DFT results

At the DFT-PBEsol level, monoclinic In$_{2}$AlGaSe$_{4}$ [No. 6] shows a ΔE$_{f}$ of -0.5 eV per atom.

According to DFT (LDA), monoclinic Mo$_{2}$STe$_{3}$ [No. 6] (remark: doubtful: it includes the strain energy of another functional's geometry) has a ΔE$_{f}$ of -0.4 eV per atom.

At the DFT (r2SCAN) level, LaAu2ZnAl2 [P-3m1] shows a ΔE$_{f}$ of -0.6 eV per atom.

At the r2SCAN+rVV10 level, HgZn4SeTe4 [Cm] shows a ΔE$_{f}$ of -0.5 eV per atom.

According to r2SCAN+SOC, trigonal IrAg$_{2}$CuAl$_{4}$ [No. 156] (remark: doubtful: it includes the strain energy of another functional's geometry) has a ΔE$_{f}$ of -0.3 eV per atom.

According to DFT (r2SCAN), AgAu2Ge [Cmcm] (remark: doubtful: it includes the strain energy of another functional's geometry) has a ΔE$_{f}$ of 0.1 eV per atom.

According to DFT (r2SCAN), Pd2Au12AlIn [Cmmm] (remark: doubtful: it includes the strain energy of another functional's geometry) has a ΔE$_{f}$ of -0.2 eV per atom.

At the DFT (r2SCAN) level, monoclinic WNi$_{3}$Ru [No. 8] shows a ΔE$_{f}$ of 0.0 eV per atom.

At the r2SCAN+SOC level, VPt4 [I4/m] (remark: doubtful: it includes the strain energy of another functional's geometry) shows a ΔE$_{f}$ of -0.4 eV per atom.

According to DFT (LDA), orthorhombic PNF$_{2}$ [No. 36] has a ΔE$_{f}$ of -2.0 eV per atom.

At the MACE-MPA-0 (machine-learned potential) level, monoclinic In$_{4}$Ta$_{3}$NbO$_{16}$ [No. 5] shows a ΔE$_{f}$ of -2.4 eV per atom.

At the SG4 level, Ag3AuIn8 [P422] shows a ΔE$_{f}$ of -0.1 eV per atom.

According to DFT (r2SCAN), hexagonal Sc$_{3}$Pd$_{2}$In$_{3}$ [No. 189] has a ΔE$_{f}$ of -0.8 eV per atom.

According to r2SCAN+rVV10, a freestanding sheet of monoclinic Sn$_{3}$Se$_{3}$S [No. 11] (1-layer slab) has a ΔE$_{f}$ of -0.4 eV per atom.

At the DFT (r2SCAN) level, orthorhombic Mg$_{5}$Rh$_{6}$Sn [No. 65] shows a ΔE$_{f}$ of -0.6 eV per atom.

According to PET-MAD-S 1.6 (machine-learned potential), Ag2SeS3 [Cc] has a ΔE$_{f}$ of -0.1 eV per atom.